| formula | case | functional | remark | ΔE_ads, reactive, from the gas phase (exothermic < 0) [eV] |
|---|---|---|---|---|
| Si2Cl6 on GaN(0001) where each top Ga atom carries either OH (three in four) or H2O (one in four) | coverage 0.95 per nm², reacted: split into Si2O2H2Cl4 (with H2O2 from the surface, unbound) and 2 × Cl (on Ga), 2 Si-Cl bonds opened | r2SCAN+rVV10 | not checked against measurements; the slab has an unscreened polarization field; the surface is metastable, as it has a lower form; other products may be lower | -2.22 |